We ran LDA on Vac_{Ge} (q = 0) (site 3 of 4) in Ge₄Si₅Sn₃ [Cm, No. 8] (24-atom cell, chemical potentials of the pure elements) (remark: doubtful: it includes the strain energy of another functional's geometry) and found that its E_f is 1.66 eV.
We ran GGA-PBEsol on Vac_{Th} (q = 0) in Au₂K₂Te₄Th [C2/m, No. 12] (36-atom cell, chemical potentials of the pure elements) and found that its E_f is 5.96 eV.
We ran r²SCAN on a neutral Sc vacancy (13-fold site) in Sc2Ni3Sn2 [R3m] (28-atom cell) and found that its average DOS within approximately ±0.4 eV of the Fermi level is 0.675 states/eV per atom.
When C₂IKN₂ [C2/m, No. 12] is calculated with HSE, the calculated widest gap in the density of states around EF is 5.723 eV and the calculated highest occupied to lowest unoccupied eigenvalue gap is 5.723 eV.
We ran HSE06+D3(BJ) on MoNbSe₄ [Pmma, No. 51] and found that its average DOS within approximately ±0.4 eV of the Fermi level is 0.356 states/eV per atom.
When As_{S} (next to 1 Mg and 3 Y) in CrMg₂S₈Y₃ [R3̄m, No. 166] (on 1 of 16 sublattice sites) is calculated with r²SCAN+rVV10, the calculated highest occupied to lowest unoccupied eigenvalue gap is 0.000 eV.
We ran r²SCAN on a (112̄0)-oriented PbSnTe₂ surface [R3m, No. 160] (thickness t = 6.6 Å) and found that its surface formation energy is 0.29 J/m².
We ran r²SCAN+SOC on the (10-11) surface of Ta6Zn7 [R-3m] (8.5 Å film) and found that its average DOS within approximately ±0.2 eV of the Fermi level is 0.862 states/eV per atom.
We ran r²SCAN on Ge substituting for Si in Hf3Si2 [P4/mbm] (1 in 12) and found that its average DOS within approximately ±0.4 eV of the Fermi level is 0.616 states/eV per atom.
When the (110) surface of Cs2SiH6 [Fm-3m] (8.9 Å film) is calculated with GGA-PBEsol, the IP is 4.32 eV.
When O_{N} (site 8 of 8) in Hf₂N₈TaZr₅ [P1, No. 1] (on 1 of 16 sublattice sites) is calculated with HSE, the average DOS within approximately ±0.4 eV of the Fermi level is 0.213 states/eV per atom.
When Cl_{Te} (next to 3 Na, 1 Sr and 2 Th) in Na₂SrTe₄Th [P2/m, No. 10] (on 1 of 16 sublattice sites) is calculated with r²SCAN, the substitution energy E_sub is -0.39 eV.
When Ge₂PdY₂ [P4/mbm, No. 127] is calculated with GGA-PBEsol, the bulk modulus K is 101 GPa.
When Sn_{In} in Au₅InMn [P4/mmm, No. 123] (on 1 of 4 sublattice sites) is calculated with WC, the average DOS within approximately ±0.4 eV of the Fermi level is 0.439 states/eV per atom, the spin polarization near the Fermi level is -26.82 %, the net spin magnetization integrated over the cell is 17.71 μ_B and the largest atomic spin magnetic moment is 4.018 μ_B.
We ran GGA-PBEsol on a (311)-oriented bcc gold surface (thickness t = 9.3 Å) (remark: doubtful) and found that its average DOS within approximately ±0.2 eV of the Fermi level is 0.285 states/eV per atom.
When a (101̄0)-oriented ClCs₃F₂ surface [P3̄m1, No. 164] (thickness t = 7.6 Å) is calculated with r²SCAN, the surface formation energy is 0.33 J/m².
We ran HSE on a (101̄1)-oriented MgZr₂ surface [C2/m, No. 12] (thickness t = 8.2 Å) and found that its average DOS within approximately ±0.2 eV of the Fermi level is 0.957 states/eV per atom.
When a (101̄0)-oriented Pd₃PtTe₈ surface [P3̄m1, No. 164] (thickness t = 10.5 Å) is calculated with r²SCAN, the surface formation energy is 0.41 J/m².
When Al₂TaZn [P4/mmm, No. 123] is calculated with LDA, the average DOS within approximately ±0.4 eV of the Fermi level is 0.451 states/eV per atom.
When S substituting for F (site 3 of 4) in SrY2F8 [C2] (1 in 24) is calculated with r²SCAN+D3(BJ), the net spin magnetization integrated over the cell is 1 μ_B and the largest atomic spin magnetic moment is 0.675 μ_B.
When Al_{La} (q = 0) (7-fold site) in AlLa₂Si [Pmc2₁, No. 26] (32-atom supercell) is calculated with r²SCAN, the average outward displacement of the defect's nearest neighbors is 0.061 Å and the maximum host-atom displacement is 0.274 Å.
We ran HSE on a (001)-oriented Mg₂PdY surface [Cmcm, No. 63] (thickness t = 16.5 Å) (remark: doubtful: it includes the strain energy of another functional's geometry) and found that its surface formation energy is 0.96 J/m².
When a (112̄0)-oriented AuInPd₂Sn₂ surface [P3̄m1, No. 164] (thickness t = 4.6 Å) is calculated with r²SCAN, the avg. NN distance rNN is 2.713 Å, the slab thickness between the outermost nuclei is 3.243 Å and the separation of the closest pair of atoms is 2.684 Å.
When NO₄Sc₆ [C2, No. 5] is calculated with SevenNet-l3i5 (machine-learned potential), the average volume per atom is 12.5 A^3/atom.